Simulation summary

With LC-ωPBE-D3(BJ)/SMD//B3LYP-D4 with no outer waters, we obtain for the reaction of [NbO(OH)3(H2O)2] with NH2OH in water to give [NbO(NH2OH)(OH)3(H2O)] and H2O (ligand, in any protonation state: hydroxylamine) (remark: not checked against measurements, and ωB97M-V/SMD's mean absolute error on binding constants is 8.1 log units) a log_10 K (25 °C) of 3.6.